At the DFT-r2SCAN level, the Al-N pair (Al_Ga–Nᵢ) in wurtzite GaN (charge 0, C1 symmetry, local vibrational mode: the 6th highest of 6, in a phonon gap) shows an angle of the motion from the c axis (for the defect's Al) of 74 degrees.
At the DFT-r2SCAN level, Al on Ge's site next to N on O's site in α-quartz GeO2 [P3121] (charge +1, C1 symmetry, local vibrational mode: the 4th highest of 5 found about its light atoms, in a phonon gap) shows an angle of the motion from the c axis (for the defect's N) of 80 degrees.